{"formula": "fluorite titania", "case": "under an applied pressure of 7.5 GPa", "xc": "CHGNet 0.3.0 (machine-learned potential)", "H − H(P21/c) [meV atom⁻¹]": 203.7}